DFT results

| Formula | Theory | Minimum adsorbate–surface C–Mo distance [Å] | Minimum adsorbate–surface O–Mo distance [Å] | Longest C-H bond length in the adsorbate [Å] | r(C–C) within the adsorbate [Å] | d_C–O of the adsorbed species [Å] |
|---|---|---|---|---|---|---|
| CH3CO adsorbed on Mo(111) | rev-vdW-DF2 | 2.12 | 2.09 | 1.11 | 1.51 | 1.34 |